Simulation summary

r2SCAN meta-GGA gives PdRhSe4 (P2/m) a phonon energy ħω below which 50% of the resistivity ρ(77 K) arises of 12 meV. r2SCAN meta-GGA gives La$_{2}$NiSb$_{4}$ (P-4m2, No. 115) a phonon energy ħω below which 50% of the resistivity ρ(77 K) arises of 11 meV. r2SCAN meta-GGA gives RhHf$_{2}$N$_{2}$ (I4/mmm, No. 139) a phonon energy ħω below which 50% of the resistivity ρ(77 K) arises of 14 meV. r2SCAN meta-GGA gives Nb$_{4}$NiP (P4/mcc, No. 124) a phonon energy ħω below which 50% of the resistivity ρ(77 K) arises of 17 meV. PBEsol+SOC gives LaPtGe (I4$_{1}$md, No. 109) a phonon energy ħω below which 50% of the resistivity ρ(77 K) arises of 7.6 meV. PBEsol+SOC gives Ta$_{4}$CoP (P4/mcc, No. 124) a phonon energy ħω below which 50% of the resistivity ρ(77 K) arises of 14 meV. r2SCAN meta-GGA predicts that ScPt$_{5}$Si (P4/mmm, No. 123) has a phonon energy ħω below which 50% of the resistivity ρ(77 K) arises of 12 meV. r2SCAN meta-GGA gives Sc4SbTe3 (I4/mmm) a phonon energy ħω below which 50% of the resistivity ρ(77 K) arises of 13 meV. PBEsol+SOC predicts that Hf$_{6}$Al$_{2}$N (Fm-3m, No. 225) has a phonon energy ħω below which 50% of the resistivity ρ(77 K) arises of 12 meV. r2SCAN meta-GGA gives super-Cmcm indium antimonide a phonon energy ħω below which 50% of the resistivity ρ(77 K) arises of 6.7 meV. r2SCAN meta-GGA predicts that MgNiSi2 (P21/m) has a phonon energy ħω below which 50% of the resistivity ρ(77 K) arises of 16 meV. r2SCAN meta-GGA predicts that ZrTiN (Pmmn, No. 59) has a phonon energy ħω below which 50% of the resistivity ρ(77 K) arises of 18 meV. r2SCAN meta-GGA predicts that DyIr2Si2 (I4/mmm, tetragonal) has a phonon energy ħω below which 50% of the resistivity ρ(77 K) arises of 12 meV. r2SCAN meta-GGA predicts that Cu$_{7}$Ge (Fm-3m, No. 225) has a phonon energy ħω below which 50% of the resistivity ρ(77 K) arises of 15 meV. r2SCAN meta-GGA gives ThTc$_{2}$ (P6$_{3}$/mmc, No. 194) a phonon energy ħω below which 50% of the resistivity ρ(77 K) arises of 8.5 meV. PBEsol+SOC predicts that Y$_{2}$Ga$_{2}$Te (R-3m, No. 166) has a phonon energy ħω below which 50% of the resistivity ρ(77 K) arises of 15 meV.